First-principles data

1. NbPtSe2Te2 in P2/m: PBE+D3(BJ) DOS near EF (about ±0.2 eV) 0.727 states/eV per atom
2. Pd3Al in Pm-3m: PBEsol DOS near EF (about ±0.2 eV) 0.804 states/eV per atom, average band velocity magnitude at EF 3.524 10⁵ m/s
3. GePbCSn in Pmm2: rSCAN DOS near EF (about ±0.2 eV) 0.240 states/eV per atom, average band velocity magnitude at EF 6.841 10⁵ m/s
4. In2NAs in R3m, biaxially strained by -3% in the (0001) plane, cell otherwise fixed: r2SCAN DOS near EF (about ±0.2 eV) 0.157 states/eV per atom, average band velocity magnitude at EF 4.249 10⁵ m/s, energy difference ΔE with respect to the unstrained lattice 22.51 meV/atom, average in-plane stress (tensile positive) -6.037 GPa
5. HgSnBi2 in R3m: LDA+SOC DOS near EF (about ±0.2 eV) 0.195 states/eV per atom, average band velocity magnitude at EF 4.692 10⁵ m/s
6. LiLaPbP2 in Pmmm: SCAN DOS near EF (about ±0.2 eV) 0.268 states/eV per atom
7. ScZrPd4 in F-43m: r2SCAN DOS near EF (about ±0.2 eV) 0.791 states/eV per atom
8. Cu2In2SnSb in P-4m2: PBEsol DOS near EF (about ±0.2 eV) 0.334 states/eV per atom
9. Fe2IrNi5 in I4/mmm, under 16 GPa pressure: PBE+rVV10L DOS near EF (about ±0.2 eV) 0.920 states/eV per atom, spin polarisation near the Fermi level -32.39 %, largest atomic spin magnetic moment 2.764 μ_B
10. ZrMoN2 in P-6m2: revPBE DOS near EF (about ±0.2 eV) 0.426 states/eV per atom
11. HfSnSi in Fdd2, under 1.5 GPa pressure: PBEsol DOS near EF (about ±0.2 eV) 0.340 states/eV per atom
12. HfTi3 in P4/mmm, under +6.75% shear between [110] and [001]: PBEsol DOS near EF (about ±0.2 eV) 1.761 states/eV per atom
13. NiAs-type molybdenum mononitride in P63/mmc, uniaxial [0001] strain of -4.5%, laterally clamped: PBEsol DOS near EF (about ±0.2 eV) 0.440 states/eV per atom, average band velocity magnitude at EF 7.144 10⁵ m/s, energy difference ΔE with respect to the unstrained lattice 55.50 meV/atom, uniaxial normal stress (compression negative) -42.34 GPa
14. BaNiS2 in P4/nmm, -1% strain applied along the [110] axis: MS2 (remark: doubtful) DOS near EF (about ±0.2 eV) 0.307 states/eV per atom
15. B2 TiCo in Pm-3m: r2SCAN (remark: doubtful) DOS near EF (about ±0.2 eV) 1.394 states/eV per atom, average band velocity magnitude at EF 3.174 10⁵ m/s
16. AgAlTe2 (silver aluminum telluride) in P4/mmm, under 1 GPa pressure: r2SCAN DOS near EF (about ±0.2 eV) 0.398 states/eV per atom, average band velocity magnitude at EF 8.232 10⁵ m/s
17. TiCu in P-6m2, under 7.5 GPa pressure: revPBE DOS near EF (about ±0.2 eV) 1.132 states/eV per atom, average band velocity magnitude at EF 2.803 10⁵ m/s
18. Nb3V3GaGe in R3: r2SCAN DOS near EF (about ±0.2 eV) 1.445 states/eV per atom
19. Mn3Si (trimanganese silicide) in I4/mmm, with the lattice vectors of Mn3Ga: PBEsol DOS near EF (about ±0.2 eV) 0.592 states/eV per atom, average band velocity magnitude at EF 2.828 10⁵ m/s, spin polarisation near the Fermi level -53.73 %, largest atomic spin magnetic moment 2.604 μ_B; vs expt.: unstrained Mn3Si (Heusler type, Fm-3m): ordered moment = 2 μB (for Mn, Mn I site, approximate)
20. GeSiCSn in Pmm2, under 1.5 GPa pressure: PBEsol DOS near EF (about ±0.2 eV) 0.260 states/eV per atom, average band velocity magnitude at EF 8.451 10⁵ m/s
21. HfTaC2 in R-3m: PBEsol DOS near EF (about ±0.2 eV) 0.285 states/eV per atom, average band velocity magnitude at EF 7.296 10⁵ m/s
22. NbO2 (niobium dioxide) in P42/mnm, with the lattice vectors of VO2: WC DOS near EF (about ±0.2 eV) 0.501 states/eV per atom
23. CsCl-type GdCd in Pm-3m: LAK DOS near EF (about ±0.2 eV) 0.580 states/eV per atom, average band velocity magnitude at EF 4.961 10⁵ m/s, spin polarisation near the Fermi level -4.17 %, largest atomic spin magnetic moment 6.998 μ_B
24. Fe2GaN3 in Imm2, biaxially strained by +2.4% in the (100) plane, cell otherwise fixed: PBEsol DOS near EF (about ±0.2 eV) 0.625 states/eV per atom, energy difference ΔE with respect to the unstrained lattice 17.52 meV/atom, average in-plane stress (tensile positive) 10.95 GPa